{"compound": "Bi3InS6", "space_group": "R3m", "system": "S vacancy, site 3a at 0 0 0.41, in the growth that favours it most", "method": "r²SCAN+rVV10 with HSE06 band edges", "ΔE_f(q = +2) with the Fermi energy at the VBM [eV]": -1.01}
{"compound": "Cu2 Hg1 S3 Se1 Sn1", "space_group": "Cm, #8", "system": "Sn monovacancy (VSn), Δμ at the growth limit of lowest defect ΔH_f", "method": "r²SCAN with HSE06 band edges", "remark": "further charges may be stable", "ΔE_f(q = +1) with the Fermi energy at the VBM [eV]": 2.50, "ΔE_f(q = 0) with the Fermi energy at the VBM [eV]": 3.12, "ΔE_f(q = -2) with the Fermi energy at the VBM [eV]": 4.32, "ΔE_f(q = -3) with the Fermi energy at the VBM [eV]": 5.45, "ΔE_f(q = -4) with the Fermi energy at the VBM [eV]": 6.16}